{"compound": "clean Pt(111) surface", "system": "surface Pt atom (bonded to 9 Pt, and to O of the adsorbate; level with the adsorbate-free surface's top heavy atom; one of 2 alike) beside intact adsorbed OH, surface coverage 0.94 nm⁻²", "method": "r²SCAN+rVV10", "shortest Pt-Pt bond distance [angstrom]": 2.69, "longest Pt–Pt bond length [angstrom]": 2.95, "interatomic distance of the Pt-O bond (substrate to adsorbate) [angstrom]": 2.13}